crystal & symmetry & system & functional & remark & result \\
\hline
adsorbate-free GaN(11-20) & - & reaction Mg(C5H5)2(g) → MgC5H5* + C5H5* (dissociative adsorption; MgC5H5 goes to the Ga atom and C5H5 to the N atom) at two top atoms that surface each other across a trough (bare Ga and bare N), 1.14 nm² cell & RPBE//r2SCAN+rVV10 & r2SCAN+rVV10 missed its lab check on barriers; a higher saddle may lie on the way; a lower path may exist; crowded by its periodic images; one fragment hasn't reached its own site; the saddle covers only a later part of the step & activation energy from the adsorbed state 2.72 eV; ΔETS with reactants at infinite separation as reference 2.76 eV; reverse barrier 1.43 eV; max(Ej − Ei) over all states i and later states j of the reaction path 2.76 eV \\
gaseous MgEt(NH2) & - & name: amido(ethyl)magnesium & ωB97X-D3(BJ) & - & Mg partial atomic charge (Hirshfeld) 0.68 e; net Hirshfeld charge on the Et ligand -0.32 e; net Hirshfeld charge on the amido (NH2) group -0.36 e \\
Al(CH3) adsorbed on Al/Ni-terminated NiAl(110) & - & 0.94 nm² cell & rev-vdW-DF2 & not checked against measurements & average formation energy per adsorbate at a coverage of 7.5 nm⁻², relative to bulk Al and gas-phase CH4 and H2 -0.31 eV; average formation energy per adsorbate at a coverage of 8.5 nm⁻², relative to bulk Al and gas-phase CH4 and H2 -0.25 eV; average formation energy per adsorbate at a coverage of 9.6 nm⁻², relative to bulk Al and gas-phase CH4 and H2 -0.01 eV \\
gas-phase reaction [Ag(NH2)]2 → 2 Ag(NH2) & - & - & ωB97M-V//PBE0-D3(BJ) in PySCF & not checked against measurements & ΔH_diss at 298 K 197.8 kJ mol⁻¹ \\
Hf site occupied by Al in a stack of amorphous HfO2 between two TiN(001) contacts with an extra 5.2 O per nm² & - & 3.1 Å from the electrode's outer plane at interface 1, in the amorphous HfO2, at a site bonded to 1 N + 7 O, 8.6×10¹³ per cm² & r2SCAN meta-GGA & one site in one model; the defect moves or rebonds away from this site & number of electrons transferred from the defect to the electrode (Bader) -0.27; shortest bond distance from the Al atom, to a neighboring O 1.76 Å; Q_Bader(Al) 2.60 e \\
gas-phase dissociation Zn(tBu)2⁺ → Zn(tBu) + tBu⁺ & - & - & ωB97M-V//ωB97X-D3(BJ) & not checked against measurements & dissociation energy at 0 K 1.66 eV \\
cyclo[C(CH2)CHCHCHCHCH]* → cyclo[C(CH)CHCHCHCHCH]* + H* on Mo(110) & - & - & rev-vdW-DF2 & - & length of the breaking C-H bond in the transition state 1.72 Å; ν_imag of the transition state (magnitude, slab frozen) 997 cm^-1; net charge on the adsorbate at the saddle point (Bader partitioning) -1.61 e; E_ZPE(TS) − E_ZPE(IS) -0.18 eV \\
N-adsorbed Cu(100) (θ = 7.9 N/nm², initially adsorbate-free surface) & - & removal of one surface atom as Cu(g), 1.01 nm² cell & RPBE//r2SCAN+rVV10 & not checked against measurements; an upper bound & lowest-energy removal cost among the sites examined, any ligands taken off the surface 3.24 eV \\
W–O bond cleavage in WO2(OH)-OWO2OH (a cluster model of WO3) by H2PO4⁻ in aqueous solution & - & 3 further explicit waters, etchant at 1 mol/L, a path on which the metal first binds the new group & r2SCAN-D4/SMD//B3LYP-D4 & this method missed its lab check; the metal has fewer neighbors than in many solids, so may react far more easily than its film; the metal may hold too few waters; ωB97M-V's barriers on metals are below measured ones; forms with a further bridge, which can be much lower, were left out & overall free-energy barrier ΔG‡ (25 °C, largest climb from the reactants or any earlier minimum) 42.8 kJ mol⁻¹; log10 of the reaction rate per bond in 1/s from the Eyring equation at 25 °C with 1 M etchant 5.3 \\
bixbyite yttria & - & Sb incorporated on the Y sublattice, charge 0, on the Y site with 6 O at 2.28 Å, atom: O with 3 Y at 2.17 to 2.26 Å and 1 Sb at 2.52 Å, 2.5 Å from the defect & r2SCAN meta-GGA & - & ground-state partial charge on oxygen from Bader analysis -1.43 e; Bader charge difference Δq of O (defective minus pristine crystal) 0.04 e \\
gas-phase dissociative ionization e⁻ + CuCl(thf) → CuCl⁺ + THF + 2 e⁻ & - & thf: tetrahydrofuran & r2SCAN-D4//ωB97X-D3(BJ) & not checked against measurements & reaction threshold energy from thermochemistry at 0 K 11.43 eV \\
hafnium mononitride & No. 225 & O bound to the Hf vacancy & r2SCAN+rVV10 on rescaled r2SCAN geometries & not checked against measurements; a site further from the vacancy may bind it more & log₁₀ cv for 50% O trapping at 100 °C (cv in vacancies per host atom) -2.3; log₁₀ cv for 50% O trapping at 400 °C (cv in vacancies per host atom) -1.8; log₁₀ cv for 50% O trapping at 800 °C (cv in vacancies per host atom) -1.5 \\